Simulation summary

Task: estimate the r²SCAN result for CuAsF4 [R-3m, rhombohedral].
Answer: E_f -1.6 eV per atom

Q: What does MACE-MPA-0 (machine-learned potential) give for Ga3AlSc2N6 [Pm, monoclinic]?
A: The E_f is -0.8 eV per atom.

Task: estimate the LAK result for Sr2TeO5 [C2/c, monoclinic] (remark: doubtful: it includes the strain energy of another functional's geometry).
Answer: E_f -2.4 eV per atom

Q: What does PET-OMAD-S (machine-learned potential) give for Al2GaIn2P5 [Cm, monoclinic]?
A: The E_f is -0.4 eV per atom.

Q: What does PBE+U give for Mn2TeO4 [P21/c, monoclinic]?
A: The E_f is -1.8 eV per atom.

Task: estimate the PBE+rVV10L result for TiTa3C4 [Pm-3m, cubic] (remark: doubtful: it includes the strain energy of another functional's geometry).
Answer: E_f -0.8 eV per atom

Q: What does PW91 give for titanium orthosilicate (TiSiO4) [R-3m, rhombohedral] (remark: doubtful: it includes the strain energy of another functional's geometry)?
A: The E_f is -2.8 eV per atom.

Task: estimate the GGA-PBEsol result for NbHfSr2O6 [P4/mmm, tetragonal].
Answer: E_f -3.2 eV per atom

Task: estimate the GGA-PBEsol result for AlInP2 [P3m1, trigonal] (remark: doubtful: it includes the strain energy of another functional's geometry).
Answer: E_f -0.4 eV per atom

Task: estimate the vdW-DF-C09 result for HgMg2Li [Fm-3m, cubic].
Answer: E_f -0.3 eV per atom

Task: estimate the r²SCAN result for SnGe2S3 [P3m1, trigonal] (remark: doubtful: it relaxed to a cell whose proportions differ from the given one's by over 8%).
Answer: E_f -0.3 eV per atom

Q: What does r²SCAN give for NbTaP2 [P3m1, trigonal]?
A: The E_f is -0.2 eV per atom.

Task: estimate the rev-vdW-DF2 result for Bi2SbTe3 [P-3m1].
Answer: E_f 0.0 eV per atom

Q: What does optB86b-vdW give for SnMgNa2 [P63/mmc, hexagonal]?
A: The E_f is -0.2 eV per atom.

Task: estimate the GGA-PBEsol result for TaTi3C4 [Pm-3m].
Answer: E_f -1.0 eV per atom

Q: What does DFT-LDA give for LiAu3O2 [R-3m]?
A: The E_f is -0.6 eV per atom.